Calculated properties

Mo$_{2}$N(001) slab (β phase, Mo/N termination) with CH$_{3}$NCH adsorbed | rev-vdW-DF2 | nearest-neighbour C_ads–Mo_surf distance 2.15 Å | nearest-neighbour N_ads–Mo_surf distance 2.17 Å | d$_{max}$(C-H) within the adsorbate 1.11 Å | d$_{max}$(C-N) within the adsorbate 1.47 Å